Computed values

lacunar spinel V4GaSe8 (F-43m, No. 216) was studied in PBE0, where its site-resolved spin magnetic moment of V equals 1.79 μB.

Within optB88-vdW, VRu2Si (Fm-3m, No. 225) is found to have a site-resolved spin magnetic moment of V of 0.83 μB.